First-principles data

Calculations on an O vacancy near the interface of m-HfO2(001) on a-SiO2 (1.7 Å into monoclinic HfO2 from interface 2, site bonded to 3 Hf) with HISS (remark: one site in one model; not converged with the cell's size; the same calculation in HSE06 missed its lab check) yield a transition level above valence band of monoclinic HfO2 (+2/+1) of 4.76 eV.